First-principles data

Formula; Space group; Case; Theory; Remark; Result
TiO2 in the anatase structure; -; (100) film at +0.5% biaxial strain, space group Imma, the ideal anatase cell's axes, single domain at 0 K and fixed strain; r²SCAN+rVV10 with PBEsol's Born charges and ε∞; this method missed its lab check; "Tr(ε_static)/3 48.9; static dielectric constant perpendicular to the film 55.1; static εr (E ∥ a) 55.1; b-axis static dielectric constant 63.5; c-axis static dielectric constant 28.1"
Ni2Al3; P-3m1, #164; Ni_i center; RPBE + defect scattering theory; not checked against measurements; Tr(Δρ0)/(3c) (c → 0) 8.07 μΩ cm per at.%
polar orthorhombic HfO2 (space group Pca2₁); -; film constrained in plane to the (001) net of the polar phase, biaxially strained by -1%, in its own energetically favored orientation; r²SCAN+rVV10; -; "average AIM (Bader) charge of Hf 2.73 e; average AIM (Bader) charge of O -1.36 e"
amorphous In-Ga-Zn-O (In:Ga:Zn = 3:1:1); -; "O atom (bonded to 4 In; 3.49 Å from the defect) at an O vacancy holding two H (charge +2; as one H on metal and a hydroxyl; the missing O was bonded to 3 In; nearest metals In at 1.8 Å, In at 2.5 Å, In at 2.7 Å, Zn at 3.3 Å and In at 3.5 Å)"; r²SCAN; "not checked against measurements; a learned potential made the glass; without the cell's charged background, about 0.2 eV higher per unit of positive charge; with the core hole its sign may differ"; "initial-state O 1s core-level shift (CLS) from the mean O binding energy in the defect-free film 0.38 eV; ΔEB(O 1s, initial state) with respect to the same site in the defect-free cell -0.12 eV"